Calculated properties

bismuth telluride (Bi2Te3) in #166, biaxially strained by -1.6% in the (0001) plane; GFN1-xTB (tight binding); energy relative to the unstrained structure 2.120 meV atom⁻¹; avg. in-plane stress (+ = tension) -0.690 GPa
ordered In0.25Ga0.75As in #215, biaxially strained by +1.2% in the (001) plane; LDA (remark: doubtful: it includes the strain energy of another functional's geometry); energy relative to the unstrained structure 3.719 meV atom⁻¹
GaBP2 in #160, biaxially strained by +1.6% in the (0001) plane; r²SCAN+D3(BJ); theoretical E_g^dir 1.287 eV
chalcopyrite AgAlS2; PBE; arithmetic mean of the Voigt and Reuss shear moduli 12.80 GPa; Hill Young's modulus E_H 36.00 GPa; second-order elastic constant C11 82.44 GPa; second-order elastic constant C12 58.97 GPa; second-order elastic constant C13 55.99 GPa
Ge2STe in Pm, +1.6% biaxial strain in the (001) plane; PBE; theoretical energy gap 0.34 eV
cubic ScN, biaxially strained by +1% in the (111) plane; PBE; frequency of the lowest Γ-point optical mode (negative values denote imaginary frequencies) 262.5 cm^-1
Fe3TeO6 in #146; r2SCAN; net magnetization 0.45 μ_B/atom
lithium zinc cadmium arsenide (Li4ZnCd3As4) in #215, under 6 GPa; PBE+D3; V/N 17.9 A^3/atom
Sn3Si5Ge8 in Cm, Cm order with 29% unlike pairs; PBE; ΔE_f 0.07 eV per atom
lead hafnium titanium oxide (Pb3HfTi2O9) in #99; PBE+U; electron effective mass m* 1.02 m_0
FePd3B2 in Fmm2, on the lattice of FeNi3B2; PBE; nearest-neighbor distance averaged over all atoms 2.124 angstrom; avg. NN distance at the Pd site (15 neighbors) 2.478 angstrom
Fe3PtNi4 intermetallic in #123; LDA; net magnetization 1.35 μ_B/atom